DFT results

Task: estimate the SevenNet-l3i5 (machine-learned potential) result for potassium tantalum bismuth oxide (K$_2$TaBiO$_6$) in Fm$\bar{3}$m, #225 (remark: doubtful: the cell and its end members may not have kept one structure).
Answer: enthalpy of mixing ΔH$_{mix}$ from the Pm$\bar{3}$m end members KTaO$_3$ and KBiO$_3$ 2.089 meV per atom